First-principles data

Si₂H₆_ads on molybdenum (321)
functional: detailed balance with unit sticking on r2SCAN+rVV10//rev-vdW-DF2
remark: the same calculation in rev-vdW-DF2 missed its lab check on binding energies; some starts fell apart, so it may be short-lived
log10 k_des (s⁻¹) at 200 °C: -17.3
log10 k_des (s⁻¹) at 300 °C: -11.4
log10 k_des (s⁻¹) at 400 °C: -7.3

surface-bound NO on silicon-terminated NiSi₂(111)
functional: detailed balance with unit sticking on rev-vdW-DF2
remark: this method missed its lab check on binding energies; the surface itself rearranges
log10 k_des (s⁻¹) at 200 °C: 0.4
log10 k_des (s⁻¹) at 300 °C: 3.3
log10 k_des (s⁻¹) at 400 °C: 5.4

[In(H₂O)₆]³⁺(aq) + C₃H₆NO₃⁻(aq) ⇌ [In(C₃H₆NO₃)(H₂O)₄]²⁺(aq) + 2 H₂O, ligand, in any protonation state: L-serinate
functional: PBE0-D3(BJ)/SMD//B3LYP-D4 with 12 explicit outer waters
remark: the same calculation in ωB97M-V/SMD missed its lab check; the method's mean absolute error on like measurements is 2.2 log units
binding constant expressed as log10 K at 25 °C: 13.7

Ag replacing one Ni atom in the topmost atomic layer of the Ni-terminated (100) surface of δ-Ni₂Si, axes b < a < c
functional: r2SCAN+rVV10 on rescaled rev-vdW-DF2 geometries
remark: the same calculation in rev-vdW-DF2 missed its lab check on pure metals; the clean slab may be magnetic
formation energy of substitutional Ag on the Ni site, referenced to solid Ag and ferromagnetic solid Ni: 0.37 eV

Si–N bond cleavage by aqueous OH⁻ in the silicon nitride cluster model Si(NH₂)(OH)₂-NH₂, 3 further explicit waters, etchant at 1 mol/L, associative path
functional: ωB97M-V/SMD//B3LYP-D4
remark: this method missed its lab check; ωB97M-V's Si-N barriers are far below those from measured etch rates
effective activation Gibbs energy at 25 °C (maximum rise above the lowest preceding minimum, reactants included): 48.0 kJ mol⁻¹
log₁₀(k_TST/s⁻¹) per bond (25 °C, [etchant] = 1 M): 4.4
Eyring log(k2/M⁻¹ s⁻¹) per bond at 25 °C and infinite dilution: 4.4

H⁻ production by DEA to gas-phase HCNH with HNC as the neutral fragment, parent molecule: iminomethyl radical
functional: r2SCAN-D4//ωB97X-D3(BJ)
remark: not checked against measurements
0 K thermochemical threshold energy: 0.95 eV

solid C3H12BN (SMILES [BH3-][N+](C)(C)C), molecular crystal, space group R3m, 1 formula unit per primitive cell
functional: r2SCAN+rVV10//rev-vdW-DF2
remark: the same calculation in rev-vdW-DF2 missed its lab check on differences between like compounds; melting and decomposition are ignored
base-10 logarithm of the vapor pressure in Pa at 0 °C: 0.4
base-10 logarithm of the vapor pressure in Pa at 25 °C: 1.5
base-10 logarithm of the vapor pressure in Pa at 50 °C: 2.4
base-10 logarithm of the vapor pressure in Pa at 100 °C: 3.9
temperature at which the vapour pressure of the solid reaches 1 Torr: 315 K

Si in Fd3̄m, cubic, Nb_Si at the vacancy-type Frank partial, Burgers vector 1/3⟨111⟩, line along ⟨110⟩, fault plane (111), core structure: 5/7 ring, with every atom fourfold, one defect per 15.4 Å of line
functional: DFT (r2SCAN)
nearest-neighbor distance of Nb at the dislocation core, charge state 0: 2.46 angstrom
q_Löwdin(Nb) at the dislocation core, defect charge q = 0: 0.47 e
Hirshfeld moment on the Nb atom at the dislocation core (q = 0): 0.71 Bohr magnetons
distance from the dislocation core center to the most stable site, q = 0: 1.5 angstrom
ΔV/V (Voronoi) of its most favorable site in the clean core (q = 0): 5.8 %

InNbS₂ in P6̄m2, hexagonal, r2SCAN structure
functional: hybrid DFT (HSE06)
Sharvin conductance per unit area through the (0001) plane: 0.188 ×10¹⁵ S/m²
Sharvin conductance per unit area through the (101̄0) plane: 0.330 ×10¹⁵ S/m²
Sharvin conductance per unit area through the (112̄0) plane: 0.324 ×10¹⁵ S/m²
Sharvin conductance per unit area through the (101̄1) plane: 0.328 ×10¹⁵ S/m²

gas-phase reaction CoI2 + H2 → CoHI + HI
functional: ωB97M-V//PBE0-D3(BJ)
remark: not checked against measurements; spin-orbit coupling is treated only roughly
ΔH_298K for the reaction: 162.4 kJ mol⁻¹
ΔG_rxn at 298 K and 1 bar: 150 kJ mol⁻¹
ΔG_rxn at 500 K and 1 bar: 140 kJ mol⁻¹
ΔG_rxn at 700 K and 1 bar: 130 kJ mol⁻¹

amorphous In-Ga-Zn oxide (In:Ga:Zn = 3:1:2), Zn atom (bonded to 6 O at 1.98 to 2.34 Å), defect-free, quenched sample 5
functional: DFT (r2SCAN)
remark: such values missed their lab check; a learned potential made the glass
⁶⁷Zn NQCC (C_Q): 14.7 MHz
η (EFG): 0.79

first transition state in the aqueous cleavage of the Si-N bond of Si(NH2)2F-NHSiH3 (a cluster model of silicon nitride) by water (helped by F⁻), 3 further explicit waters, etchant at 1 mol/L, associative path; at this point: Si-O forms and H transfer
functional: ωB97M-V/SMD//B3LYP-D4
Si–N(leaving group) Wiberg bond index: 0.77
IAO charge on the central Si atom: 1.82 e
IAO charge on the leaving N: -1.20 e
Wiberg bond index (WBI) for the incipient Si–O bond: 0.18

CoCp(CO)2 adsorbed on TiN(111), with a full layer of O in the places of the next N, coverage 1.08 per nm², intact
functional: vdW-DF2
remark: not checked against measurements; an idealized termination
adsorption energy (negative if bound): -0.58 eV

SiMe4 adsorbed on α-cristobalite SiO2(101) with 4.9 single silanols per nm², coverage 0.61 per nm², intact
functional: r2SCAN+rVV10
remark: this method missed its lab check
adsorption energy (negative if bound): -0.43 eV

substitutional H on an O site in amorphous indium zinc oxide (In/Zn = 5/1), 12 sampled sites that can trap electrons, Fermi level at the conduction band minimum
functional: DD-PBE0
remark: a learned potential made the glass; not checked against measurements
fraction of sites with thermodynamically stable charge state +1: 100 %

InGaZnO₄ in P2/m, monoclinic, defect pair of an O-site vacancy and a Ga-on-Zn antisite defect, with its cations ordered, on the O site with 3 In + 1 Zn neighbours at a mean 2.12 Å, net spin 1 μB at charge +2 and 0 μB at charge +1, in a metastable form at charge +1
functional: DD-r2SCAN
remark: one charge is never the lowest (negative U); the pair isn't bound at some charges
generalized coordinate change ΔQ, charge states +2/+1: 7.75 amu^½ Å
maximum atomic displacement between charge states +2 and +1: 0.85 angstrom

bare (111)-oriented rhodium surface, surface Rh atom (bonded to H and 9 Rh, and to Si of the adsorbate; 0.1 Å above the adsorbate-free surface's top heavy atom; one of 3 alike) beside the adsorbed product of the step SiH3* → SiH2* + H* (earlier: SiH4 dissociates at its bond to H), coverage 1.01 per nm²
functional: r2SCAN+rVV10
remark: two H had left the Si atom beforehand, which the equation doesn't show; the product may have lower forms
internuclear distance of the rhodium-hydrogen bond: 1.80 angstrom
min. Rh-Rh bond distance: 2.68 angstrom
largest bonded Rh–Rh distance: 2.76 angstrom
bond length between surface Rh and adsorbate Si: 2.29 angstrom

two-atom system of uncharged Si and P in free space, lowest electronic state found, head-on collision, by centre-of-mass energy
functional: scalar-relativistic CCSD(T)
remark: not checked against measurements
apsis of the collision at 1 eV: 1.563 angstrom
apsis of the collision at 3 eV: 1.503 angstrom
apsis of the collision at 10 eV: 1.364 angstrom
apsis of the collision at 30 eV: 1.157 angstrom
apsis of the collision at 100 eV: 0.855 angstrom
apsis of the collision at 300 eV: 0.615 angstrom

surface-bound Ru(PF₃)₃ on aluminum-terminated RuAl(100)
functional: rev-vdW-DF2
remark: some starts fell apart, so it may be short-lived
nearest-neighbour Ru_ads–Al_surf distance: 2.70 angstrom
nearest-neighbour P_ads–Al_surf distance: 2.96 angstrom
longest Ru-P bond length in the adsorbate: 2.21 angstrom
longest F-P bond length in the adsorbate: 1.61 angstrom

bare (110)-oriented tungsten surface, ordered monolayer of the thiol C4H10S (R-SH → RS* + ½ H2, R = butyl)
functional: optB88-vdW on rev-vdW-DF2 geometries
remark: this kind of calculation missed its lab check
surface coverage that minimizes the energy per molecule (out of 3.54, 4.04 and 4.72): 3.54 molecules/nm²

gaseous SnOF⁺, singlet, cation of: fluorooxotin
functional: ωB97X-D3(BJ)
remark: a ground state's spin is unsure
ω_harm (mode 1 of 4, numbered by increasing wavenumber): 143 cm-1
ω_harm (mode 2 of 4, numbered by increasing wavenumber): 147 cm-1
ω_harm (mode 3 of 4, numbered by increasing wavenumber): 720 cm-1
ω_harm (mode 4 of 4, numbered by increasing wavenumber): 901 cm-1

SrZrO₃ in its ilmenite form, stress-free, space group R-3
functional: r2SCAN+rVV10
remark: not checked against measurements; the ilmenite-type cell's phonons weren't tested
average Sr bond length: 2.510 angstrom
Sr-site ECoN: 5.8
average Zr bond length: 2.108 angstrom
Zr-site ECoN: 5.8

interstitial H in amorphous In2O3, 180-atom sample no. 1, Fermi level at the conduction band minimum, against ½H2
functional: hybrid DFT (HSE06)
remark: a learned potential made the glass; the activation energy is too high, to judge by measurements
formation plus migration energy for long-range diffusion, from the lowest-energy site, charge state +1: -0.41 eV

a-Si₃N₄ with an areal density of 4.3 per nm² for NH₂ and 4.3 per nm² for NH, reaction Mo(CO)6 → MoC6O6(NH2)* (in which the surface's Si-N bond parts, with what it took from the surface in brackets) at a full inhibitor layer of hexafluoroacetylacetone (enol) (bound by Hhfac + NH2* → C5HO2F6* + NH3; 1.7 per nm²), 1.16 nm² cell
functional: HSE06-D3(BJ)//r2SCAN+rVV10
remark: not checked against measurements; its edge-sharing tetrahedra may be unusually reactive; one patch of a glass that a learned potential made; the slab has a lower form
transition-state energy relative to the separated reactants: 1.28 eV
transition-state energy relative to the adsorbed state: 1.68 eV
transition-state energy difference between the inhibited and uninhibited surfaces (inhibited − uninhibited, each at its best site): 0.40 eV
reaction energy from the separated reactants to the adsorbed products: -0.09 eV

zinc blende SiGe, Co interstitial defect, an ordered alloy, in its lowest form at each charge
functional: DFT (r2SCAN)
remark: the spin is unsure; not checked against measurements
donor level (+/0) above Ev: 0.70 eV
∂(ε(+1/0) − E_VBM)/∂P: -2 meV/GPa
∂(E_CBM − ε(+1/0))/∂P: -15 meV/GPa

the reactant complex of the gas-phase protolysis CuI + N2H4 → Cu(NH2NH) + HI, singlet
functional: ωB97M-V//ωB97X-D3(BJ)
remark: not checked against measurements
relative enthalpy at 298 K (vs. separated reactants): -144.1 kJ mol⁻¹

substitutional C on the O site in the W(110)/m-HfO₂(010)/W(110) metal–insulator–metal stack, 1.4 Å from the electrode's outer plane at interface 1, at a site bonded to 1 Hf + 2 W, 9.4×10¹³ per cm²
functional: hybrid DFT (HSE06)
remark: one site in one model; the defect moves or rebonds away from this site; includes a wider rearrangement of the stack; only its sign was checked against measurements
electron barrier shift (positive for an increase in effective work function): 0.04 eV

Mo–O bond-breaking reaction with two HF in aqueous etching of MoO₃, modeled by the MoO₂(OH)-OMoO₂OH cluster, 3 further explicit waters, etchant at 1 mol/L, its parts already together, a path on which the metal first binds the new group
functional: r2SCAN-D4/SMD//B3LYP-D4
remark: this method missed its lab check; the change with temperature is unreliable; the metal has fewer neighbors than in many solids, so may react far more easily than its film; the metal may hold too few waters; ωB97M-V's barriers on metals are below measured ones; forms with a further bridge, which can be much lower, were left out
decadic logarithm of the Eyring–Polanyi rate per bond in s⁻¹ at 80 °C with the pre-formed etchant complex at 1 mol dm⁻³: 7.9

amorphous oxide with a metal composition of In:Ga:Zn = 2:1:3, O atom (neighbours Ga at 1.85 Å (which has 4 O), Ga at 1.86 Å (5 O), Zn at 1.91 Å (4 O)), defect-free, quenched sample 1
functional: DFT (r2SCAN)
remark: not checked against measurements; a learned potential made the glass
initial-state contribution to the O 1s binding energy shift from the average over O atoms in the defect-free film: 0.23 eV

amorphous oxide with a metal composition of In:Ga:Zn = 2:3:1, metal atom (of those within 4 Å) whose 1s level changes most at an O vacancy (charge +2)
functional: HSE06 on r2SCAN geometries
remark: such values missed their lab check; a learned potential made the glass; some sites include a lasting rearrangement of the glass
mean absolute ⁷¹Ga quadrupolar coupling constant C_Q over 6 sites where that atom is Ga: 20.5 MHz
min abs(C_Q) of ⁷¹Ga for 6 sites with Ga as that atom: 6.3 MHz
highest gallium-71 quadrupolar coupling magnitude C_Q across 6 sites where the atom is gallium: 29.9 MHz
standard deviation (1σ) of the magnitude of the ⁷¹Ga quadrupolar coupling constant C_Q over 6 sites where that atom is Ga: 8.5 MHz

reaction Ru(EtCp)(dmpd)(g) + 6 HCHO(g) → Ru(s) + 7 C2H2(g) + 6 CO(g) + 9 H2(g), dmpd: 2,4-dimethylpentadienyl
functional: RPBE//rev-vdW-DF2
remark: this method missed its lab check, putting depositions too far uphill
electronic contribution to the reaction energy: 17.71 eV
free energy change of the reaction at 200 °C, 1 bar of each gas: 5.11 eV
free energy change of the reaction at 300 °C, 1 bar of each gas: 2.96 eV
free energy change of the reaction at 400 °C, 1 bar of each gas: 0.79 eV

WN in Pm-3m, interstitial Co
functional: PBEsol on r2SCAN geometries
remark: not checked against measurements
heat of solution of Co from bulk cobalt: 0.98 eV